Within hybrid DFT (HSE06), orthorhombic YB3O6 (yttrium metaborate) (space group Ibam) is found to have a net magnetization of 0.0 μ_B/atom.

tetragonal Ca5Ag2Bi (space group I4/mcm) was studied in DFT (r2SCAN), where its incompressibility equals 33 GPa.